When Sr2TlInCl6 [R3] is calculated with MACE-MPA-0 (machine-learned potential), the formation energy from the elements is -1.97 eV/atom. When CaInAsO [P63mc] is calculated with DFT (LDA), the hole effective mass mh* harmonically averaged over directions is 0.181 m_0. We ran PET-OMat-S (machine-learned potential) on Hf3TaPd2 [P4mm] and found that its formation energy from the elements is -0.42 eV/atom. When InSn [Fddd] is calculated with DFT-r2SCAN, the electronic DOS in a window of about ±0.4 eV centered on the Fermi energy is 0.486 states/eV per atom. When MgCdCu4O6 [Pmm2] is calculated with DFT (LDA), the V/N is 10.1 Å^3/atom. We ran r2SCAN+rVV10 on Ti3S5Se [Cm] and found that its theoretical E_gap is 0.00 eV. When Cd5S3Te2 [I-4m2] is calculated with Stillinger-Weber (force field), the elastic tensor component C44 is 33.43 GPa, the ν_VRH is 0.268, the longitudinal sound velocity vl (polycrystalline) is 4.059 km/s, the transverse elastic wave velocity in the polycrystal is 2.284 km/s and the Debye temperature (elastic) is 248.6 K. We ran rVV10 on NbSn3Se8 [P2/m] and found that its lowest optical-branch frequency at the BZ center (negative for an imaginary mode) is -132.8 1/cm. We ran DFT-PBEsol on K2TeS3 [Cc] (on the lattice of Ag2TeS3) and found that its lowest optical-branch frequency at the BZ center (negative for an imaginary mode) is 43.23 1/cm, its average high-frequency dielectric constant is 7.957 and its polarization-averaged long-wavelength refractive index is 2.821. When In2Al2P3Bi [Amm2] is calculated with PET-OMat-S (machine-learned potential) (remark: without LO-TO splitting), the maximum zone-center phonon frequency (no LO-TO splitting) is 403 1/cm. We ran PBE0 on La3AuS6 [P-1] and found that its theoretical direct band gap is 2.543 eV. When Zn3TeN4 [I-42m] is calculated with DFT-r2SCAN, the hole effective mass mh* harmonically averaged over directions is 0.263 m_0. When CsScS2 [P63/mmc] (at 3 GPa) is calculated with LDA (VWN)+SOC, the theoretical direct band gap is 2.258 eV. When Ti2FeIr2CuGa2 [P-4m2] is calculated with MACE-MPA-0 (machine-learned potential), the G_VRH is 59.51 GPa, the VRH Young's modulus is 161.2 GPa, the elastic tensor component C11 is 298.2 GPa, the elastic tensor component C12 is 93.27 GPa, the elastic tensor component C13 is 167.5 GPa and the elastic tensor component C33 is 212.4 GPa. When HgAlSI [P3m1] is calculated with BEEF-vdW, the V/N is 34.6 Å^3/atom. We ran DFT-r2SCAN on Sr2CdSb2 [Cmc21] (remark: without LO-TO splitting) and found that its maximum zone-center phonon frequency (no LO-TO splitting) is 153 1/cm. When Al4As3Sb [P-4m2] is calculated with PET-OMAD-S (machine-learned potential), the G_VRH is 33.27 GPa, the VRH Young's modulus is 84.52 GPa, the elastic tensor component C11 is 110.4 GPa, the elastic tensor component C12 is 26.66 GPa, the elastic tensor component C13 is 46.68 GPa and the elastic tensor component C33 is 91.27 GPa. We ran DFT-r2SCAN on YAu5As [P4/mmm] and found that its theoretical E_gap is 0.00 eV. When NaH2N [P-421m] (-1% biaxial strain in the (001) plane) is calculated with HSE06+D3, the lattice parameter a is 4.266 Å, the crystal density is 1.709 g cm⁻³, the average nearest-neighbor distance ⟨dNN⟩ is 1.374 Å, the shortest N nearest-neighbour distance is 1.024 Å, the distance from nitrogen to the furthest atom in its first coordination sphere is 1.024 Å and the out-of-plane strain normal to (001) is 1.181 %. Experimentally, unstrained NaH2N (orthorhombic, Fddd) has a density of 1.39 g/cm³. We ran DFT-PBEsol on Nb2VSi2 [P4/mbm] and found that its lowest optical-branch frequency at the BZ center (negative for an imaginary mode) is 105.6 1/cm, its ab-plane electron-phonon resistivity at room temperature is 40.85 μΩ-cm, its c-axis electron-phonon resistivity at room temperature is 90.35 μΩ-cm, its electron-phonon coupling parameter is 0.521 and its electron mean free path at room temperature is 2.931 nm. When Nb2Co2NiAl [P2/m] is calculated with SevenNet-l3i5 (machine-learned potential), the highest Gamma-point phonon wavenumber of the calculated cell is 382.8 1/cm. When zinc-blende SiGe [F-43m] (+1.5% biaxial strain in the (111) plane) is calculated with PBEsol on HSE06 bands + SOC, the isotropically averaged electron mobility μe at room temperature is 666.9 cm² V⁻¹ s⁻¹, the average electron mobility in the strained plane at room temperature is 742.6 cm² V⁻¹ s⁻¹, the out-of-plane electron mobility at room temperature under in-plane strain is 515.6 cm² V⁻¹ s⁻¹, the isotropically averaged hole mobility (T = 300 K) is 3149 cm² V⁻¹ s⁻¹, the average hole mobility in the strained plane at room temperature is 1222 cm² V⁻¹ s⁻¹ and the mobility of holes along the normal to the strained plane at room temperature is 7004 cm² V⁻¹ s⁻¹. We ran PET-OMAD-S+D3(BJ) (machine-learned potential) on InGa3Sb4 [I-42m] and found that its Debye temperature (elastic) is 221.4 K. When CaGeF6 [Fm-3m] (at 4 GPa) is calculated with DFT-PBEsol, the lowest optical-branch frequency at the BZ center (negative for an imaginary mode) is -76.43 1/cm, the average high-frequency dielectric constant is 1.939, the polarization-averaged long-wavelength refractive index is 1.393 and the optical birefringence (extraordinary minus ordinary) is 0.000. We ran DFT-PBEsol on FeSi2 [P42/mnm] and found that its formation energy from the elements is -0.25 eV/atom. Experiment gives FeSi2 (Cmce) a formation enthalpy of -18.6 kcal/mol, or -0.269 eV/atom (298 K). We ran LAK on Zr2SiGeO8 [I-4m2] (remark: doubtful: it includes the strain energy of another functional's geometry) and found that its excess enthalpy over a mechanical mixture of I41/amd ZrSiO4 and I41/amd ZrGeO4 is 7.136 meV/atom. When GaAl2Sb3 [I-4m2] (at 0.5 GPa) is calculated with PET-OMat-S (machine-learned potential) (remark: without LO-TO splitting), the maximum zone-center phonon frequency (no LO-TO splitting) is 333 1/cm. We ran DFT-PBEsol on stannite Cu2HgSnTe4 (+2.25% biaxial strain in the (001) plane) (remark: without LO-TO splitting) and found that its maximum zone-center phonon frequency (no LO-TO splitting) is 180 1/cm. When CaMg2Ag2 [I4/mmm] (+1% biaxial strain in the (100) plane) is calculated with DFT-r2SCAN (remark: doubtful: the k-mesh, or the interpolation on it, may be too coarse), the elastic strain energy is 0.909 meV/atom and the average in-plane stress (tensile positive) is 0.600 GPa. When Al2S3 [C2/m] is calculated with DFT-PBEsol, the V/N is 18.6 Å^3/atom. We ran SevenNet-0 (machine-learned potential) on NbS [P-6m2] (+2% biaxial strain in the (10-10) plane, other dimensions held) and found that its lowest optical-branch frequency at the BZ center (negative for an imaginary mode) is 181.6 1/cm. We ran PET-OMat-S (machine-learned potential) on Ca2ReNi2 [C2/m] and found that its G_VRH is 40.15 GPa, its VRH Young's modulus is 102.1 GPa, its highest Gamma-point phonon wavenumber of the calculated cell is 244.2 1/cm, its ν_VRH is 0.271, its longitudinal sound velocity vl (polycrystalline) is 4.395 km/s and its transverse elastic wave velocity in the polycrystal is 2.463 km/s.